First-principles data

PBEsol+D3(BJ) run on ordered Ba0.5Sr0.5O2 (C2/m) finished: calculated direct gap Eg,dir = 2.934 eV